Simulation summary

m-hafnium dioxide, Ca–N complex (Ca_Hf–N_O), charge state +3, at the O site coordinated by 3 Hf at 2.04–2.14 Å by r2SCAN → net atomic charge from Bader analysis for one O atom 1.3 Å from the center of the defect -0.87 e, net atomic charge from Bader analysis for one O atom 2.0 Å from the center of the defect -0.88 e, net atomic charge from Bader analysis for one O atom 2.5 Å from the center of the defect -1.30 e, net atomic charge from Bader analysis for one Hf atom 2.7 Å from the center of the defect 2.59 e, net atomic charge from Bader analysis for one O atom 2.7 Å from the center of the defect -1.35 e, O Bader charge averaged over 2 atoms located 2.8 Å from the center of the defect -1.34 e